Calculated properties

Crystal & Space group & System & Functional & Remark & Result \\
\hline
nitrogen vacancy with an added hydrogen atom near the interface of Si$_3$N$_4$ deposited on the polar faces of GaN & - & 5.1 Å into the amorphous Si3N4 from interface 1, the Ga face, (0001), of GaN against Si3N4 & r2SCAN meta-GGA & one site in one model; includes a wider rearrangement of the stack; the passivant doesn't stay bonded at the defect; its rebonding leaves an atom further out short of a bond; its depth differs with its charge; not checked against measurements & binding energy with respect to atomic H (positive = exothermic binding), q = +1 → +1 3.31 eV; binding energy with respect to atomic H (positive = exothermic binding), q = 0 → 0 2.71 eV; binding energy relative to an isolated H atom with the Fermi level at midgap of GaN (positive = bound) 3.62 eV; H binding energy E$_b$ (free-atom reference, positive if bound, E$_F$ at the GaN CBM) 2.83 eV \\
amorphous HfO$_2$ slab, bare before 0.8 HCl per nm² were added & - & recoil ejection of Cl from the surface, kick along the outward normal to the Cl atom, which has 1 Cl-Hf bond to the surface and is outermost, 1.19 nm² cell at 0 K, one trajectory after a recoil of 6.135 eV & r2SCAN molecular dynamics & a learned potential made the glass & peak restoring force on Cl 2.22 eV/Å; chlorine height increase Δh at peak force 0.58 Å; exit angle relative to the surface normal as the chlorine breaks free 8 degrees; lateral translational energy of Cl upon detachment from the surface 0.04 eV; total kinetic energy of the slab atoms at the moment the Cl comes clear 0.20 eV; maximum substrate atom displacement at the moment of Cl escape 0.39 Å \\
a regular Si-O bond near the interface of Al2O3 on Si(001) & - & 0.0 Å into the Si from interface 1, the upper (001) face of Si against Al2O3, total charge 0, reaction: Si-O + HF → Si-F + H-O & HISS & one path at one site in one model; not checked against measurements & energy change from the isolated neutral site and gaseous HF to the initial state -0.45 eV; ΔE$_{TS}$ vs. neutral site + HF(g) 2.08 eV; energy of the reaction-path end point relative to the neutral site and HF at infinite separation 0.99 eV \\
Cl-passivated Ge(001)-(2×1) & - & reaction BH3(g) + Cl* → BH2* + HCl(g) (exchange with a surface group; the two bonds swap partners) at a surface Sn atom next to Ge, 2.56 nm² cell & r2SCAN+rVV10 & the saddle covers only part of the step & transition-state interatomic distance of the B–Sn bond made in the reaction 2.25 Å; transition-state interatomic distance of the H–Cl bond made in the reaction 1.64 Å; R(B-H) in the transition-state geometry, bond broken 1.64 Å; R(Sn-Cl) in the transition-state geometry, bond broken 2.54 Å; minimum possible magnitude of the imaginary frequency at the saddle point 776 1/cm \\
amorphous In-Ga-Zn oxide (In:Ga:Zn = 2:1:3) & - & In atom (bonded to 5 O at 2.10 to 2.28 Å), defect-free, quenched sample 4 & LAK on r2SCAN geometries & such values missed their lab check, which had only other elements; a learned potential made the glass & indium-115 quadrupolar coupling C_Q 250 MHz \\
Si dangling bond with three N back-bonds plus an added H atom near the interface between Si$_3$N$_4$ and the polar faces of Al$_{0.25}$Ga$_{0.75}$N & - & 5.1 Å into the amorphous Si3N4 from interface 2, the N face, (000-1), of Al0.25Ga0.75N against Si3N4 & r2SCAN meta-GGA & one site in one model; this method missed its lab check & Si-H bond distance, charge state 0 1.471 Å; silicon–hydrogen harmonic stretching wavenumber, charge state 0 2287 1/cm; anharmonic ν̃(Si–H) stretch, charge state 0 2225 1/cm; harmonic Si–D stretching frequency, charge state 0 1645 1/cm; anharmonic Si-deuterium stretching vibrational frequency in the 0 charge state 1613 1/cm \\
fluorinated α-Al2O3(0001), with 10.2 F per nm² & - & reaction Al(CF3COO)3* → Al vacancy + Al(CF3COO)3(g) at a top Al atom (originally bonded to 3 F and 3 O), in a rebuilt form of the surface, 1.37 nm² cell & r2SCAN+rVV10 & not checked against measurements; a state may be metastable; the surface has many rebuilt forms, and lower ones may exist & etch product desorption energy 5.86 eV \\
wurtzite Zn0.67Mg0.33O with Sc on 4.17% of the cation sites and compensating vacancies on 2.08% of the cation sites & - & stress-free, one quasi-random Zn29Mg16Sc2O48 cell, uniform polarization reversal through the layered hexagonal structure & r2SCAN+rVV10 & - & transition-state cell volume normalized per cation site 22.75 Å³; axial ratio c/a at the transition state 1.349; theoretical band-gap energy (at the transition state) 2.14 eV \\
the aqueous oxidation of the Si-P bond of SiH2(OH)-PH2 (a cluster model of phosphorus-doped silicon) by H2O2 with F⁻ & - & 3 further explicit waters, etchant at 1 mol/L, its parts already together, multistep oxidation & ωB97M-V/C-PCM//B3LYP-D4 & this method missed its lab check; the change with temperature is unreliable & base-10 logarithm of the per-bond Eyring rate in s⁻¹ at 80 °C and a pre-associated etchant concentration of 1 mol L⁻¹ 0.3 \\
hydroxylated (101) face of α-cristobalite SiO$_2$ with 4.9 OH nm⁻² present as single silanols & - & band of the antisymmetric Si-O stretch of O bonded to Mg and two Si (mixed with the bend of OH bonded to Si; 2 modes per cell) at the reacting site before the step Mg-O-H* + Hf(NMe2)4 → Mg-O-Hf(NMe2)3* + HNMe2 (earlier: MgCp2 binds at O-H and loses Cp as CpH, then H2O replaces the grafted group's Cp with OH, releasing CpH), 1.6 nm² cell & DFT (PBEsol) & not checked against measurements; other bonds also changed, which the equation doesn't show; rough, from few k-points & IR band intensity per simulation cell (sum over both field directions parallel to the surface) 770 km/mol \\
Ti diffusion along the Σ7 (0001) twist grain boundary in hcp Ru & - & - & r2SCAN meta-GGA & this method missed its lab check & segregation energy relative to the most stable site in bulk Ru (negative = favourable) -0.37 eV \\
HfC (hafnium carbide) & No. 225 & Ga diffusing by the vacancy mechanism, on C's site, paired with a vacancy of C & PBEsol on r2SCAN geometries & the same calculation in r2SCAN missed its lab check & activation energy for diffusion with a frozen-in vacancy concentration 3.12 eV \\